Calculated properties

Pt2Cr3Te4 (space group P3m1) | r2SCAN meta-GGA | density: 7.84 g/cm³ | energy above competing phases: 167 meV/atom | cohesive energy: 3.72 eV/atom | states at Fermi level: 0.26 per eV per atom
Hf$_{3}$BC$_{2}$ (space group Cmcm) | revTPSS | density: 12.50 g/cm³ | states at Fermi level: 0.25 per eV per atom
Cu$_{2}$Ca$_{2}$Te$_{3}$ (space group P$\bar{3}$m1) | r2SCAN meta-GGA | density: 5.23 g/cm³ | energy above competing phases: 93 meV/atom | cohesive energy: 3.72 eV/atom
NiHgLi$_{4}$O$_{3}$ (space group P4/mmm) | r2SCAN meta-GGA | density: 5.91 g/cm³ | energy above competing phases: 149 meV/atom | cohesive energy: 3.66 eV/atom | states at Fermi level: 0.33 per eV per atom
Al$_{3}$Mn$_{5}$Li$_{2}$ (space group R$\bar{3}$m) | r2SCAN meta-GGA | density: 4.29 g/cm³ | energy above competing phases: 66 meV/atom | cohesive energy: 3.15 eV/atom | states at Fermi level: 0.31 per eV per atom
NbTi$_{3}$P$_{5}$ (space group P2$_{1}$/m) | r2SCAN+rVV10 | density: 4.62 g/cm³ | energy above competing phases: 86 meV/atom | cohesive energy: 5.43 eV/atom | states at Fermi level: 0.54 per eV per atom
Mn$_{2}$LiO$_{4}$ (space group P4$_{1}$) | r2SCAN+U | density: 4.26 g/cm³; vs expt.: Mn2LiO4 (spinel, Fd-3m): density = 4.28 g/cm³ (theoretical (fully dense) value)
Ti$_{2}$MnGeO$_{6}$ (space group P$\bar{3}$1m) | r2SCAN+U | density: 4.24 g/cm³ | energy above competing phases: 345 meV/atom
Au$_{4}$YP$_{2}$F (space group P1) | r2SCAN+rVV10 | density: 10.82 g/cm³ | energy above competing phases: 147 meV/atom | cohesive energy: 4.41 eV/atom | states at Fermi level: 0.15 per eV per atom
rock-salt ZnO (space group Fm-3m) | r2SCAN meta-GGA | density: 6.96 g/cm³ | energy above competing phases: 103 meV/atom | cohesive energy: 3.69 eV/atom; vs expt.: density = 6.91 g/cm³ (rock salt); ZnO (P63mc): cohesive energy = 728.18 kJ/mol (standard enthalpy of atomisation at 298 K)
In$_{4}$As$_{2}$Se$_{3}$ (space group P$\bar{6}$m2) | r2SCAN+rVV10 | density: 5.51 g/cm³ | energy above competing phases: 81 meV/atom | cohesive energy: 3.21 eV/atom | states at Fermi level: 0.01 per eV per atom
In$_{2}$MnV (space group P4mm) | r2SCAN meta-GGA | density: 7.40 g/cm³ | energy above competing phases: 137 meV/atom | cohesive energy: 3.16 eV/atom | states at Fermi level: 0.47 per eV per atom
Ca2NiMoO6 (space group P21/c) | r2SCAN meta-GGA | density: 4.85 g/cm³ | energy above competing phases: 7 meV/atom | cohesive energy: 5.67 eV/atom
Fe$_{4}$Ge$_{3}$ (space group R$\bar{3}$m) | r2SCAN meta-GGA | density: 7.56 g/cm³ | energy above competing phases: 117 meV/atom | cohesive energy: 4.27 eV/atom | states at Fermi level: 0.31 per eV per atom
Ti$_{3}$Zn$_{2}$O$_{8}$ (space group P$\bar{4}$) | r2SCAN meta-GGA | density: 3.45 g/cm³ | energy above competing phases: 179 meV/atom | cohesive energy: 5.70 eV/atom; vs expt.: ZnTi1.5O4 (alloy, spinel, Fd-3m): density = 4.52 g/cm³ (X-ray density)
ScMnAl8 (space group Amm2) | r2SCAN meta-GGA | density: 3.26 g/cm³ | energy above competing phases: 67 meV/atom | cohesive energy: 3.82 eV/atom | states at Fermi level: 0.42 per eV per atom